Ge-site P (P_Ge) (site 1 of 3) in Ti5Pt3Ni2Ge5 [C2] (sublattice concentration 1/10) was studied in WC (remark: doubtful: it includes the strain energy of another functional's geometry), where its energy of substitution equals 0.03 eV.
Within PBEsol, CaYPt4In2 [P-6m2] is found to have a volume per atom of 19.8 A^3/atom.
Within HSE06, CdPbAsSb [Cm] is found to have a calculated bandgap of 0.00 eV.
The (0001) surface of CaY3 [P63/mmc] (11.4 Å film) was studied in HSE06, where its calculated bandgap equals 0.00 eV.
Cl substituting for B in AlB2-type TiB2 [P6/mmm] (1 in 16) was studied in TM, where its D(E) averaged from about 0.4 eV below to about 0.4 eV above EF equals 0.341 states/eV per atom.
Within r2SCAN, a neutral H interstitial defect (H_i) in CuAl4 [I4/mmm] (25-atom host supercell) is found to have a maximum atomic displacement in the host lattice of 0.119 Å.
Au-site Zn (Zn_Au) in AuF2 [Cmce] (sublattice concentration 1/8) was studied in r2SCAN (remark: doubtful: it includes the strain energy of another functional's geometry), where its energy of substitution equals -3.99 eV.
S substituting for Cl in Rb2TiCl4Br2 [I4/mmm] (1 in 16) was studied in WC, where its calculated largest energy gap near the Fermi level equals 0.716 eV and its calculated energy of the lowest unoccupied state relative to the highest occupied state equals 0.716 eV.